First-principles data

At the DFT (r2SCAN) level, a Ga atom (bonded to 5 O; 3.61 Å from the defect) at an O vacancy with one H 2.6 Å away (charge -1; as H on metal; the missing O was bonded to 1 In and 2 Ga; the metals nearest to the vacant site are Ga at 1.4 Å, In at 1.9 Å, Ga at 2.1 Å, Zn at 3.1 Å and Ga at 3.4 Å) in amorphous indium gallium zinc oxide with an atomic ratio of In:Ga:Zn = 1:4:1 (remark: not checked against measurements; a learned potential made the glass; metals trap two of the electrons, and in HSE06 such forms are almost never as stable as charge +1; without the cell's charged background, about 0.2 eV higher per unit of positive charge; with the core hole its sign may differ) shows an initial-state Ga 1s binding-energy shift (relative to its element's mean in the defect-free film) of -0.14 eV and an initial-state Ga 1s binding-energy shift (relative to the same atom without the defect) of 0.02 eV.
According to DFT (r2SCAN), a Ga atom (bonded to 4 O; 3.29 Å from the defect) at interstitial H (charge +1; as a hydroxyl; nearest metals Ga at 2.4 Å, Ga at 2.5 Å, Ga at 2.6 Å, Ga at 2.8 Å and Ga at 3.1 Å) in a-InGaO (In:Ga = 1:5) (remark: not checked against measurements; a learned potential made the glass; includes a lasting rearrangement of the glass; without the cell's charged background, about 0.2 eV higher per unit of positive charge; with the core hole its sign may differ) has an initial-state Ga 1s binding-energy shift (relative to its element's mean in the defect-free film) of -0.25 eV and an initial-state Ga 1s binding-energy shift (relative to the same atom without the defect) of -0.10 eV.
According to DFT (r2SCAN), a Ga atom (bonded to 4 O; 3.48 Å from the defect) at an O vacancy (charge 0; the missing O was bonded to 2 Ga and 1 Zn; nearest metals Ga at 1.2 Å, Ga at 1.5 Å, Zn at 2.7 Å, Ga at 3.5 Å and Zn at 3.6 Å) in a-GaZnO (Ga:Zn = 2:1) (remark: not checked against measurements; a learned potential made the glass; includes a lasting rearrangement of the glass; with the core hole its sign may differ) has an initial-state Ga 1s binding-energy shift (relative to its element's mean in the defect-free film) of 0.55 eV and an initial-state Ga 1s binding-energy shift (relative to the same atom without the defect) of 0.18 eV.
According to DFT (r2SCAN), a Ga atom (bonded to 5 O; to 6 O without the defect; 3.87 Å from the defect) at an O vacancy holding two H (charge +2; as one H on metal and a hydroxyl; the missing O was bonded to 3 Ga; nearest metals Ga at 1.8 Å, Ga at 1.8 Å, Ga at 2.5 Å, Ga at 3.3 Å and Ga at 3.4 Å) in amorphous Ga-Zn oxide (Ga:Zn = 5:1) (remark: not checked against measurements; a learned potential made the glass; without the cell's charged background, about 0.2 eV higher per unit of positive charge; with the core hole its sign may differ) has an initial-state Ga 1s binding-energy shift (relative to its element's mean in the defect-free film) of 0.56 eV and an initial-state Ga 1s binding-energy shift (relative to the same atom without the defect) of 0.29 eV.
At the DFT (r2SCAN) level, a Ga atom (neighbours O at 1.78, 1.90 and 1.97 Å; H at 1.54 Å; nearest metal Ga at 2.94 Å; 1.54 Å from the defect) at an O vacancy with one H 4.3 Å away (charge +1; as H on metal; the missing O was bonded to 1 In and 2 Ga; the metals nearest to the vacant site are Ga at 1.9 Å, In at 2.0 Å, Ga at 2.3 Å, In at 2.9 Å and Ga at 3.5 Å) in a-InGaO (In:Ga = 1:2) (remark: not checked against measurements; a learned potential made the glass; without the cell's charged background, about 0.2 eV higher per unit of positive charge; with the core hole its sign may differ) shows an initial-state Ga 1s binding-energy shift (relative to its element's mean in the defect-free film) of 0.18 eV and an initial-state Ga 1s binding-energy shift (relative to the same atom without the defect) of -0.02 eV.
At the DFT (r2SCAN) level, a Ga atom (neighbours O at 1.81, 1.84, 1.84 and 1.94 Å; nearest metal Ga at 2.71 Å; 2.72 Å from the defect) at an O vacancy (charge +2; the missing O was bonded to 2 Ga and 1 Zn; nearest metals Zn at 2.2 Å, In at 2.5 Å, Ga at 2.7 Å, Ga at 3.0 Å and Zn at 3.2 Å) in amorphous In-Ga-Zn oxide (In:Ga:Zn = 2:3:1) (remark: not checked against measurements; a learned potential made the glass; without the cell's charged background, about 0.2 eV higher per unit of positive charge; with the core hole its sign may differ) shows an initial-state Ga 1s binding-energy shift (relative to its element's mean in the defect-free film) of 0.47 eV and an initial-state Ga 1s binding-energy shift (relative to the same atom without the defect) of 0.34 eV.